DFT results

[rev-vdW-DF2] SiBr2I2* on Si-terminated t-MoSi2(112) (remark: this method missed its lab check on binding energies; an adsorbate has partly split): ΔG_ads (harmonic approximation, 200 °C, 10 Pa) = -0.57 eV, ΔG_ads (harmonic approximation, 300 °C, 10 Pa) = -0.32 eV, ΔG_ads (harmonic approximation, 400 °C, 10 Pa) = -0.06 eV